Simulation summary

Calculations on Mn2O7Ta2 (Fd-3m) with DFT (PBEsol) (remark: not the ground state) yield a volumetric mass density of 7.273 g/cc, an average distance from each atom to its closest neighbor of 2.027 Å, a cell parameter a of 10.22 Å and a mean distance d_avg of the 2 nearest atoms from the Mn site of 2.212 Å.
With DFT (PBEsol), we obtain for Co3Ta (P63/mmc) (5 GPa) a volumetric mass density of 13.11 g/cc, an average distance from each atom to its closest neighbor of 2.435 Å and a minimum pair distance r_min around Co sites of 2.402 Å. Measurements on Co3Ta (α, Cu3Au type, Pm-3m) at ambient pressure find a density of 12.25 g/cm³ (X-ray density, metastable phase, X-ray diffraction).
With r2SCAN meta-GGA, we obtain for PaIr3 (Pm-3m) (-2.4% biaxial strain in the (001) plane) a volumetric mass density of 20.55 g/cc, an average distance from each atom to its closest neighbor of 2.804 Å, a shortest Pa nearest-neighbour distance of 2.804 Å, a longest Pa–X distance (X = first-shell neighbor) of 2.870 Å and an out-of-plane strain normal to (001) of 2.129 %.
Calculations on BC2Nb (P63mc) with DFT (PBEsol) yield a volumetric mass density of 5.280 g/cc, an average distance from each atom to its closest neighbor of 1.761 Å, a cell parameter a of 3.064 Å, a cell parameter along the c axis of 9.883 Å and a mean distance d_avg of the 4 nearest atoms from the Nb site of 2.027 Å.
Calculations on CdZnSe2 (P3m1) with DFT (PBEsol) yield a volumetric mass density of 5.511 g/cc, an average distance from each atom to its closest neighbor of 2.509 Å, a cell parameter a of 4.133 Å, a cell parameter along the c axis of 13.68 Å and a mean distance d_avg of the 4 nearest atoms from the Se site of 2.545 Å.
With rev-vdW-DF2, we obtain for HgAsNI2 (Amm2) a volumetric mass density of 5.566 g/cc, an average distance from each atom to its closest neighbor of 2.307 Å, a cell parameter a of 4.026 Å, a cell parameter along the c axis of 7.269 Å and an average As-site bond length (first coordination sphere) of 1.650 Å.
Calculations on BaC2Cl2N2S2Sn (Pm) with DFT (PBEsol) yield a volumetric mass density of 3.452 g/cc, an average distance from each atom to its closest neighbor of 1.900 Å, a cell parameter a of 5.779 Å, a unit-cell edge length b of 4.342 Å, a cell parameter along the c axis of 8.634 Å and a conventional unit cell angle β of 100.3 °.
With DFT (PBE), we obtain for GaSb (P4/mmm) a volumetric mass density of 6.526 g/cc, an average distance from each atom to its closest neighbor of 3.236 Å, a cell parameter a of 3.291 Å, a cell parameter along the c axis of 4.498 Å and a mean distance d_avg of the 14 nearest atoms from the Ga site of 3.432 Å. As measured, GaSb (F-43m) has a density of 5.6137 g/cm³ (single crystal, 298 K).
With r2SCAN meta-GGA, we obtain for Cd2O5Zn3 (Imm2) a volumetric mass density of 6.178 g/cc, an average distance from each atom to its closest neighbor of 2.015 Å, a cell parameter a of 3.345 Å, a unit-cell edge length b of 17.28 Å, a cell parameter along the c axis of 4.660 Å and a mean distance d_avg of the 4 nearest atoms from the Cd site of 2.196 Å.
With PBE+D3(BJ), we obtain for AsSbSTe2 (R3m) a volumetric mass density of 6.172 g/cc, an average distance from each atom to its closest neighbor of 2.803 Å, a cell parameter a of 4.017 Å, a cell parameter along the c axis of 27.95 Å and a mean distance d_avg of the 3 nearest atoms from the As site of 2.612 Å.
With DFT (PBEsol), we obtain for Pb7Sn (P3m1) a volumetric mass density of 8.063 g/cc, an average distance from each atom to its closest neighbor of 2.950 Å, a cell parameter a of 4.829 Å, a cell parameter along the c axis of 16.00 Å and a mean distance d_avg of the 4 nearest atoms from the Pb site of 2.978 Å.
Calculations on AlN4ScY2 (R3m) (R3m site ordering, fraction of unlike pairs = 10%) with DFT (PBEsol) yield a volumetric mass density of 5.276 g/cc, an average distance from each atom to its closest neighbor of 2.274 Å, a cell parameter a of 3.244 Å and a cell parameter along the c axis of 63.34 Å.
With PBE+D3(BJ), we obtain for B3N4Sb (Imm2) a volumetric mass density of 3.346 g/cc, an average distance from each atom to its closest neighbor of 1.480 Å, a cell parameter a of 2.638 Å, a unit-cell edge length b of 12.85 Å, a cell parameter along the c axis of 6.155 Å and a mean distance d_avg of the 3 nearest atoms from the Sb site of 2.236 Å.
With DFT (PBEsol), we obtain for NiAs-type titanium monoantimonide a volumetric mass density of 6.611 g/cc, an average distance from each atom to its closest neighbor of 2.774 Å, a cell parameter a of 3.982 Å, a cell parameter along the c axis of 6.206 Å and a mean distance d_avg of the 8 nearest atoms from the Ti site of 2.856 Å. Measurements on TiSb (P63/mmc) find a = 4.07 Å (NiAs type, X-ray diffraction).
With DFT (PBEsol), we obtain for L12-ordered AgAu3 a volumetric mass density of 17.21 g/cc, an average distance from each atom to its closest neighbor of 2.878 Å, a cell parameter a of 4.070 Å and a mean distance d_avg of the 12 nearest atoms from the Ag site of 2.878 Å.
With DFT (PBEsol), we obtain for BaPtAl (P-6m2) a volumetric mass density of 7.468 g/cc, an average distance from each atom to its closest neighbor of 2.828 Å, a cell parameter a of 4.297 Å, a cell parameter along the c axis of 4.997 Å and a mean distance d_avg of the 3 nearest atoms from the Al site of 2.481 Å.
Calculations on N2NbTi (P-6m2) with r2SCAN meta-GGA yield a volumetric mass density of 6.791 g/cc, an average distance from each atom to its closest neighbor of 2.179 Å, a cell parameter a of 2.929 Å, a cell parameter along the c axis of 5.556 Å and a mean distance d_avg of the 6 nearest atoms from the Ti site of 2.170 Å.
Calculations on Ba3NbO9Ti2 (P4/mmm) with DFT (PBE) yield a volumetric mass density of 6.162 g/cc, an average distance from each atom to its closest neighbor of 2.175 Å, a cell parameter a of 4.059 Å, a cell parameter along the c axis of 12.18 Å and a mean distance d_avg of the 6 nearest atoms from the Nb site of 2.025 Å.
With DFT (PBE), we obtain for GeRu (P63/mmc) (NiAs-type input structure) a volumetric mass density of 9.194 g/cc, an average distance from each atom to its closest neighbor of 2.506 Å, a cell parameter a of 3.456 Å, a cell parameter along the c axis of 6.064 Å and a minimum pair distance r_min around Ru sites of 2.506 Å.
With rev-vdW-DF2, we obtain for B3Ga2InP6 (R3) (3 GPa) a volumetric mass density of 4.204 g/cc, an average distance from each atom to its closest neighbor of 2.002 Å and an average P-site bond length (first coordination sphere) of 1.945 Å.
Calculations on In8SSe3 (P3m1) with PBE+D3(BJ) yield a volumetric mass density of 6.308 g/cc, an average distance from each atom to its closest neighbor of 2.882 Å, a cell parameter a of 3.998 Å, a cell parameter along the c axis of 22.58 Å and an average In-site bond length (first coordination sphere) of 3.003 Å.
With DFT (PBEsol), we obtain for SeTe2Zn3 (C2221) a volumetric mass density of 5.683 g/cc, an average distance from each atom to its closest neighbor of 2.509 Å, a cell parameter a of 5.915 Å, a unit-cell edge length b of 17.71 Å and a cell parameter along the c axis of 5.917 Å.
With DFT (PBE), we obtain for germanium antimonide (Fm-3m) (ε_biax = +1% in the (001) plane) a volumetric mass density of 6.430 g/cc, an average distance from each atom to its closest neighbor of 2.905 Å, a shortest Ge nearest-neighbour distance of 2.905 Å, a longest Ge–X distance (X = first-shell neighbor) of 2.940 Å and an out-of-plane strain normal to (001) of -0.209 %.
With DFT (PBEsol), we obtain for AlCoLa2O6 (P4/mmm) a volumetric mass density of 7.112 g/cc, an average distance from each atom to its closest neighbor of 2.038 Å, a cell parameter a of 3.773 Å, a cell parameter along the c axis of 7.540 Å and a mean distance d_avg of the 6 nearest atoms from the Co site of 1.886 Å.
With DFT (PBEsol), we obtain for CsAsO2 (P63/mmc) a volumetric mass density of 6.054 g/cc, an average distance from each atom to its closest neighbor of 2.420 Å, a cell parameter a of 3.405 Å, a cell parameter along the c axis of 13.10 Å and a mean distance d_avg of the 6 nearest atoms from the As site of 2.245 Å.
Calculations on zinc-blende SiSn with DFT (PBEsol) yield a volumetric mass density of 4.523 g/cc, an average distance from each atom to its closest neighbor of 2.596 Å, a cell parameter a of 5.996 Å and a mean distance d_avg of the 4 nearest atoms from the Sn site of 2.596 Å.
With DFT (PBEsol), we obtain for CuW2O6 (Fm-3m) a volumetric mass density of 7.774 g/cc, an average distance from each atom to its closest neighbor of 2.005 Å, a cell parameter a of 7.666 Å and a mean distance d_avg of the 12 nearest atoms from the Cu site of 2.710 Å.
Calculations on Br10K3OW2 (I4/mmm) with DFT (PBEsol) yield a volumetric mass density of 4.488 g/cc, an average distance from each atom to its closest neighbor of 2.583 Å, a cell parameter a of 7.302 Å, a cell parameter along the c axis of 18.04 Å and an average W-site bond length (first coordination sphere) of 1.861 Å.
Calculations on MgZnBr4 (P2/m) with PBE+D3(BJ) yield a volumetric mass density of 4.404 g/cc, an average distance from each atom to its closest neighbor of 2.639 Å, a cell parameter a of 6.244 Å, a unit-cell edge length b of 3.776 Å, a cell parameter along the c axis of 6.546 Å and a conventional unit cell angle β of 90.10 °.
Calculations on barium titanium selenide (Amm2) with DFT (PBE) yield a volumetric mass density of 5.233 g/cc, an average distance from each atom to its closest neighbor of 2.631 Å, a cell parameter a of 4.988 Å, a unit-cell edge length b of 7.221 Å, a cell parameter along the c axis of 7.437 Å and an average Se-site bond length (first coordination sphere) of 2.472 Å.
Calculations on HfO8Ta2Ti (Cmmm) with DFT (PBE) yield a volumetric mass density of 8.295 g/cc, an average distance from each atom to its closest neighbor of 2.035 Å, a cell parameter a of 6.759 Å, a unit-cell edge length b of 6.889 Å, a cell parameter along the c axis of 6.160 Å and a mean distance d_avg of the 6 nearest atoms from the Ta site of 2.043 Å.
Calculations on Co2NiPdSn4 (P-3m1) with DFT (PBEsol) yield a volumetric mass density of 9.092 g/cc, an average distance from each atom to its closest neighbor of 2.568 Å, a cell parameter a of 3.909 Å, a cell parameter along the c axis of 10.46 Å and a mean distance d_avg of the 8 nearest atoms from the Co site of 2.579 Å.